Simulation summary

Q: What does r2SCAN+U+rVV10 give for CuRbBr₃ (I4/mmm)?
A: The lightness (L*) is 52, the a* is -9, the b* (CIELAB color) is 31 and the C* is 32.

Task: estimate the r²SCAN result for ZnIr₂Si (P4/mmm).
Answer: mean Bader atomic volume of iridium 18.0 Å³, mean Bader atomic volume of zinc 10.6 Å³ and mean Bader atomic volume of silicon 6.8 Å³